Crystal & Symmetry & System & Method & Remark & Result \\
\hline
Cl1 Cs2 H3 Pd1 & Amm2 & - & PBEsol & - & volume per atom 24.1 Å³ per atom \\
In2 Li1 Rh1 & Fm-3m & - & r2SCAN & doubtful: two programs disagree under PBEsol & electron-phonon coupling constant λ 0.373 \\
Cs3 H1 I1 Rb1 Te1 & I4mm & - & rMGGAC & - & electron band mass 0.45 mₑ \\
Bi1 Li2 O6 Ta1 & R3 & under biaxial strain of +0.5% in the (0001) plane & HSE06 & - & theoretical minimum vertical band gap 3.232 eV \\
SrIr2In2 & I4/mmm & - & r2SCAN+rVV10 & - & volume per atom 22.2 Å³ per atom \\
Co2 V3 Zr1 & Fmm2 & - & TPSS & - & near-Fermi-level density of states (DOS, window half-width ≈ 0.4 eV) 1.218 states/eV per atom \\
N4 Y5 & R-3m & - & HSE06+D3(BJ) & - & theoretical energy gap 0.00 eV \\
Ca1 La1 Mg6 & P-6m2 & - & r2SCAN-L & - & volume per atom 26.6 Å³ per atom \\
Cs2 F6 Li1 Mo1 & Fm-3m & - & HSE06 & - & lowest optical-branch frequency at the BZ center (negative for an imaginary mode) -100.3 cm^-1 \\
Cu2 In1 Mn1 Se4 & I-42m & - & LDA & - & total magnetic moment per atom 0.50 μB/atom \\
Cs3 Fr2 H6 Na1 & Cm & - & PBEsol & - & lowest optical-branch frequency at the BZ center (negative for an imaginary mode) -105.3 cm^-1; average ε_∞ 3.621; n_avg (long-wavelength limit, mean over directions) 1.903 \\
B1 Li1 O4 Si1 & I-4 & - & LAK & - & theoretical minimum vertical band gap 7.983 eV \\